* amorphous Hf0.9Zr0.1O2 on Si: r2SCAN with hybrid band edges (remark: a learned potential made the glass; this method failed its lab check) electron barrier 1.395 eV, hole barrier 3.613 eV
* Fm3̄m MgO(100) covered by P4/mbm Mo₃B₂(201): r2SCAN+rVV10 with HSE06 band edges (remark: this method failed a lab check: a barrier's change between two metals on one substrate) electron barrier 3.40 eV, hole barrier 3.29 eV
* AlSb(001) with a Re overlayer: r2SCAN with HSE06 band edges (remark: this method failed a lab check: a barrier's change between two contacts on one III–V crystal; this method failed a lab check: a barrier's change between two nitrides or other such compounds on Si or Ge) electron barrier 1.01 eV, hole barrier 0.56 eV
* Si(110) with a Pd₃B overlayer: r2SCAN with HSE06 band edges (remark: this method failed its lab check) electron barrier 0.59 eV, hole barrier 0.53 eV
* W(110) on ZrO2(110) (polar orthorhombic hafnia structure): r2SCAN+rVV10 with HSE06 band edges electron barrier 1.73 eV
* I4̄2d CuGaSe₂(103) covered by P6₃/mmc Pt₂B(101̄0): r2SCAN+rVV10 with HSE06 band edges (remark: this method failed a lab check: a barrier's change between two metals on one substrate) electron barrier 0.69 eV, hole barrier 0.67 eV
* Ca-terminated orthorhombic perovskite-structured CaTiO₃(010)–Rh(111) interface: r2SCAN+rVV10 with HSE06 band edges electron barrier 1.36 eV
* Zn(0001) on Ta3N5(011) (pseudobrookite structure): r2SCAN+rVV10 with HSE06 band edges electron barrier 0.05 eV
* Pnma Sb₂Se₃(100) covered by I4₁/amd YSi₂(001): r2SCAN+rVV10 with HSE06 band edges (remark: this method failed a lab check: a barrier's change between two metals on one substrate) electron barrier 0.68 eV, hole barrier 0.67 eV
* zircon-structured HfSiO₄(100)–CuPd(110) interface: r2SCAN+rVV10 with HSE06 band edges electron barrier 2.93 eV
* P4₂/nmc Zn₃P₂(100) covered by Fd3̄m ScNi₂(110): r2SCAN+rVV10 with HSE06 band edges (remark: this method failed a lab check: a barrier's change between two metals on one substrate) electron barrier 0.96 eV, hole barrier 0.21 eV
* InAs(110) with a K overlayer: r2SCAN with HSE06 band edges (remark: this method failed a lab check: a barrier's change between two contacts on one III–V crystal; this method failed a lab check: a barrier's change between two nitrides or other such compounds on Si or Ge) electron barrier -0.77 eV, hole barrier 1.02 eV